Computed values

- one Ca atom on free-standing monolayer h-BN with a single B vacancy, where it lands: r2SCAN+rVV10 (remark: this method missed its lab check) distance from the sheet's mid-plane 1.77 Å
- gas-phase reaction B(OEt)3 + NH3 → B(NH2)(OEt)2 + EtOH: transition-state theory on ωB97M-V//PBE0-D3(BJ) (remark: not checked against measurements; the barrier from the reactants' complex may be much higher) log10 of the rate per molecule in s⁻¹ under 100 Pa of the co-reactant (200 °C) -9.3, log10 of the rate per molecule in s⁻¹ under 100 Pa of the co-reactant (300 °C) -7.2, log10 of the rate per molecule in s⁻¹ under 100 Pa of the co-reactant (400 °C) -5.8
- non-crystalline In–Ga–Zn oxide with [In]:[Ga]:[Zn] = 5:1:6, O atom (bonded to 4 In; 2.60 Å from the defect) at an O vacancy holding one H (charge +1; as H on metal; the missing O was bonded to 4 In; nearest metals In at 1.9 Å, In at 2.3 Å, In at 2.3 Å, In at 2.4 Å and In at 3.8 Å): r2SCAN meta-GGA (remark: not checked against measurements; a learned potential made the glass; without the cell's charged background, about 0.2 eV higher per unit of positive charge; with the core hole its sign may differ) initial-state O 1s binding-energy shift (relative to its element's mean in the defect-free film) 0.50 eV, initial-state O 1s binding-energy shift (relative to the same atom without the defect) 0.42 eV
- bare Pt(111), etch step CH3Cl(g) → CH3 (on 1 Pt) + Cl (on 3 Pt) (CH3Cl breaking its C-Cl bond), 1.07 nm² cell: r2SCAN+rVV10 (remark: its electronic state is in doubt) Bader charge of the reacting C atom at the transition state -0.08 e, Bader charge of the reacting Cl atom at the transition state -0.29 e
- Cu(111) (clean surface), reaction Ru(EtCp)2 → C14H17Ru* + H* (by C-H scission; Ru(EtCp)2 = bis(ethylcyclopentadienyl)ruthenium) at a full inhibitor layer of butylamine (bound by BuNH2 → C4H10N* + ½ H2; 6.1 per nm²), less one molecule per cell,, 1.48 nm² cell: r2SCAN+rVV10 (remark: an unconfirmed saddle) Bader charge of the reacting Cu atom at the transition state 0.19 e, Bader charge of the reacting C atom at the transition state -0.18 e, Bader charge of the reacting H atom at the transition state -0.15 e
- alpha-Al₂O₃ in R3̄c, no. 167, Crᵢ, with the pure elements as reservoirs: rev-vdW-DF2 with HSE06 band edges (remark: a lower state may be missing; not checked against measurements) formation energy with Fermi level in mid gap 5.51 eV, most stable charge with Fermi level in mid gap 2 e
- Si-N cleavage reaction in the SiN_x wet etch by aqueous HF (model cluster Si(NH₂)₃-NHSi(OH)₃), 3 further explicit waters, etchant at 1 mol/L, associative path: PBE0-D3(BJ)/SMD//B3LYP-D4 (remark: this method missed its lab check) Gibbs energy of the third intermediate relative to the separated reactants (adduct, 25 °C) -18.5 kJ/mol, Gibbs energy of the fourth transition state relative to the separated reactants (Si-N breaks, 25 °C) -12.9 kJ/mol, Gibbs energy of the product complex relative to the separated reactants (25 °C) -91.4 kJ/mol
- near-interface V_Si in a SiO₂/Si₀.₇₅Ge₀.₂₅(001) stack (Si₀.₇₅Ge₀.₂₅ strained to Si), 3.3 Å into the Si0.75Ge0.25 from interface 2, at a site bonded to 1 Ge + 3 Si: HSE06 hybrid DFT (remark: one site in one model; one charge is only metastable; a nearby site is lower; a lower state of another sort isn't counted; not converged with the cell's size; this method missed its lab check) vertical level above valence band of Si0.75Ge0.25 (charge +1 to 0) 0.08 eV, relaxation energy after the vertical transition (charge +1 to 0) 0.38 eV, mass-weighted displacement ΔQ between the charge states (+1/0) 8.1 amu^½ Å
- atomic H adsorbed on Al/Ni-terminated NiAl(110) precovered with 6.4 Al(CH3) per nm², 0.94 nm² cell: RPBE//rev-vdW-DF2 (remark: the same calculation in rev-vdW-DF2 missed its lab check on clean surfaces) formation energy (against H2(g)) 0.06 eV, change in adsorption energy from the clean surface (positive if weaker) 0.23 eV
- clean InP(110) surface after uptake of 12.2 F atoms/nm², reaction 1/2 F2(g) → F(surface), 1.47 nm² cell: RPBE//r2SCAN+rVV10 (remark: r2SCAN+rVV10 missed its lab check on metals; a rebuilt layer, which a real surface needn't reach) mean reaction energy (from zero up to this coverage) -3.01 eV, mean reaction energy (from 10.9 per nm² up to this coverage) -3.07 eV
- one Cl atom on unsupported monolayer graphene containing a six-atom ring vacancy with substitutional N at its 6 edge sites: transition-state theory on HSE06-D3(BJ) on r2SCAN+rVV10 geometries (remark: not checked against measurements; rough, by a factor of ten or more; no tunnelling) log10 of the rate of crossing the barrier through the sheet in s⁻¹ (from where it lands, 25 °C) 1.9, log10 of the rate of crossing the barrier through the sheet in s⁻¹ (from where it lands, 400 °C) 7.5
- gaseous MoCl(CO)3, name: tricarbonylchloromolybdenum: binary-encounter-Bethe (BEB) theory on Hartree-Fock orbitals with an ωB97M-V threshold (remark: not checked against measurements; Hartree-Fock's electronic state may differ from DFT's) peak total electron-impact ionization cross section 15.0 Å², electron energy at the peak of the ionization cross section 86 eV
- amorphous TiO₂ with 4.1 OH/nm², tetrakis(dimethylamido)hafnium adsorbed on a full inhibitor layer of butylphosphonic acid (bound by BuPO3H2 + OH* → PC4H10O3* + H2O; 3.4 per nm²), less one molecule per cell,, 1.46 nm² cell: r2SCAN+rVV10 (remark: a better pose may have been missed; one patch of a glass that a learned potential made; the adsorbed precursor has a lower state, perhaps behind a barrier; the reference layer relaxed to a lower form) shortest distance from the molecule's Hf to an inhibitor's O 2.44 Å, height of the precursor's Hf above the undisturbed layer's top heavy atom 1.7 Å, net Bader charge of the adsorbed molecule 0.08 e
- the aqueous equilibrium [Pt(OH)(H2O)3]⁺ ⇌ [Pt(OH)2(H2O)2] + H⁺: PBE0-D3(BJ)/SMD//B3LYP-D4 with 12 explicit outer waters (remark: the same calculation in ωB97M-V/SMD missed its lab check; the method's mean absolute error on like measurements is 2.2 log units) pKa at 25 °C 4.3
- low-k organosilicate glass (SiCOH) with a 1:3 CH3:Si ratio (Si₃₀C₁₀O₅₅H₃₀ supercell), one CO molecule, at one cell's lowest site, centred 3.27 Å from the nearest atom of the undisturbed glass, closest contact O to H 2.89 Å: rev-vdW-DF2 on r2SCAN+rVV10 geometries (remark: not checked against measurements; the glass is a bond-switching model; a lower site may be missing) solution energy (from the free gas, negative if bound) -0.30 eV
- InGaZnO₄ (amorphous, quench rate = 3 K/ps), O atom (neighbours Ga at 1.83 Å (which has 4 O), Zn at 1.89 Å (4 O), Ga at 2.00 Å (4 O), In at 2.65 Å (6 O); 2.06 Å from the defect) at an O vacancy (charge +2; the missing O was bonded to 2 Ga and 1 Zn; nearest metals Ga at 1.9 Å, Zn at 1.9 Å, Ga at 2.0 Å, Zn at 3.2 Å and Zn at 3.3 Å), 1 eV broadening, energy scale calibrated to ZnO's measured peak: r2SCAN with a full core hole (remark: such values missed their lab check; a learned potential made the glass) onset of the O K-edge absorption (where the cross-section reaches 0.25 Mb) 532.54 eV, centroid of the O K-edge absorption (over 528 to 548 eV) 538.61 eV, peak energy of the O K-edge absorption (1st of 2 peaks) 534.6 eV, peak energy of the O K-edge absorption (2nd of 2 peaks) 543.9 eV
- WF₆ + AlI₃ → WF₅I + AlFI₂ TS (ligand exchange, gas phase), singlet path: ωB97X-V magnitude of the imaginary frequency 78 cm-1, total Hirshfeld charge on the first reactant's atoms -0.03 e
- CCH2CH2CCCHCHC adsorbed on Ir(111) precovered with 5.8 O per nm², 1.03 nm² cell: optB88-vdW//rev-vdW-DF2 (remark: the same calculation in rev-vdW-DF2 missed its lab check on clean surfaces; the layer rearranges into a higher form than its reference, and a lower one may exist) formation energy (against CH4(g) and H2(g)) 8.57 eV, change in adsorption energy from the clean surface (positive if weaker) 1.65 eV
- N(CH₃)₃ adsorbed on Rh(111) with a precoverage of 9.9 AlCl nm⁻², 1.01 nm² cell: optB88-vdW//rev-vdW-DF2 (remark: the same calculation in rev-vdW-DF2 missed its lab check on clean surfaces; it binds differently on the clean surface) change in adsorption energy from the clean surface (positive if weaker) 0.89 eV
- SiCl₄(a) → SiCl₃(a) + Cl(a) on NiSi(111)-Ni/Si: r2SCAN+rVV10//rev-vdW-DF2 (remark: the same calculation in rev-vdW-DF2 missed its lab check) activation barrier from the adsorbed reactant 0.60 eV, energy of the transition state relative to the gas-phase reactant 0.17 eV
- ZrO₂ in the antipolar orthorhombic phase, space group Pbca (No. 61), clamped to the polar phase's (001) plane at +1% biaxial strain, in its own lowest orientation: r2SCAN meta-GGA (remark: not checked against measurements) energy relative to the polar Pca21 film -10.9 meV per formula unit
- zinc-blende BN, Vac(B), charge -2, spin 1/2, about C3v symmetry, nucleus: B with 4 N at 1.47 to 1.60 Å, 3.06 Å from the atom with the most spin, mean of 6 alike: r2SCAN on HSE06 geometries quadrupole coupling eQVzz/h of ¹¹B -1.39 MHz, net spin on the atom (in its Voronoi cell) -0.002 electrons
- gas-phase dissociative electron attachment e⁻ + Ga(SiMe3)Cl2 → Ga(SiMe3)Cl + Cl⁻: ωB97M-V//ωB97X-D3(BJ) (remark: not checked against measurements) thermochemical threshold energy at 0 K 0.74 eV
- amorphous HfO₂ with 6.7 OH/nm², reaction O-H* + HfI4 → O-HfI3* + HI at a full inhibitor layer of bis(dimethylamino)dimethylsilane (bound by SiMe2(NMe2)2 + H* → SiC4H12N* + C2H7N; 1.7 per nm²), less one molecule per cell,, 1.19 nm² cell, gas at 10 Pa: transition-state theory on optB88-vdW//r2SCAN+rVV10 (remark: not checked against measurements; one patch of a glass that a learned potential made; other bonds change too; with estimated vibrations) Arrhenius activation energy of desorption of the gaseous product (250 °C) 0.60 eV, log10 of the rate constant of desorption of the gaseous product in s⁻¹ (250 °C) 9.7
- beta-N₄Si₃, Vac(N)-B(Si) pair, charge -1, spin 1/2, on the N site with 3 Si at a mean 1.73 Å, about Cs symmetry, nucleus: N with 3 Si at 1.71 to 1.78 Å, 1.78 Å from the atom with the most spin: r2SCAN on HSE06 geometries (remark: this charge is never the stable one) quadrupole coupling eQVzz/h of ¹⁴N -2.24 MHz, net spin on the atom (in its Voronoi cell) 0.022 electrons
- zinc-blende GaP in F-43m, vacancy of Ga next to a vacancy of P, charge +1, spin 1/2, about Cs symmetry, nucleus: P with 3 Ga at 2.31 to 2.34 Å, 3.6 Å from the atom with the most spin, mean of 2 alike: HSE06 hybrid DFT (remark: the isotropic part lacks core polarization) principal ³¹P hyperfine value (smallest in size) 111 MHz, principal ³¹P hyperfine value (middle in size) 113 MHz, principal ³¹P hyperfine value (largest in size) 167 MHz
- the gas-phase ligand exchange IrCl3 + Al(CH3)3 → Ir(CH3)Cl2 + Al(CH3)2Cl: collision theory for hard spheres 5 Å across (remark: not checked against measurements; no saddle was found, and the real rate may be far lower) log10 of an upper bound on the rate constant in cm³ molecule⁻¹ s⁻¹ (100 °C, high-pressure limit) -9.5, log10 of an upper bound on the rate constant in cm³ molecule⁻¹ s⁻¹ (200 °C, high-pressure limit) -9.5, log10 of an upper bound on the rate constant in cm³ molecule⁻¹ s⁻¹ (300 °C, high-pressure limit) -9.4, log10 of an upper bound on the rate constant in cm³ molecule⁻¹ s⁻¹ (400 °C, high-pressure limit) -9.4
- tetragonal MoSi₂ in I4/mmm, no. 139: PBEsol + non-self-consistent spin-orbit coupling on rescaled r2SCAN geometries (remark: not checked against measurements) bulk ballistic conductance per area at 300 K (along [100]) 0.117 ×10¹⁵ S/m²
- H-covered GaN(0001), with one Al atom in the nearest like top site that isn't bonded to the site, reaction H* + H* → H2(g) (recombinative desorption) at two neighbouring top atoms (Ga-H and Ga-H), H on three top atoms in four, 1.05 nm² cell: r2SCAN+rVV10 (remark: this method missed its lab check on barriers) activation barrier 2.54 eV, reverse barrier (from the adsorbed products) 0.38 eV
- Si(100)-(2×1), with one NH2 and one H on each dimer, and every NH2 on the same side of the row, band of the Si-N stretch of NH bonded to Hf and Si (one mode per cell) at the reacting site after the step N-H* + HfCl4 → N-HfCl3* + HCl, 1.2 nm² cell: r2SCAN+rVV10 (remark: not checked against measurements; this method's intensities are noisy on Si and Ge, and weak ones by twofold or more; the product may have lower forms) infrared intensity (per cell, field normal to the surface) 53 km/mol
- coherent epitaxial Ag layer on clean TaC(100): RPBE (remark: the same calculation in r2SCAN+rVV10 missed its lab check on wetting) energy per atom to add monolayer 1 from the unstrained bulk metal (negative if it wets) 0.35 eV, energy per atom to add monolayer 2 from the unstrained bulk metal -0.08 eV, energy per atom to add monolayer 3 from the unstrained bulk metal -0.06 eV, change in surface energy from the first monolayer, against the bulk metal 0.56 J/m², binding energy per atom of the first monolayer against free atoms (positive if bound) 1.67 eV
- gas-phase bond fission of CuCl(N₂) yielding Cu(N₂) + Cl: ωB97M-V//ωB97X-D3(BJ) (remark: not checked against measurements; a ligand is only loosely held, with no true bond) bond dissociation energy at 0 K 4.75 eV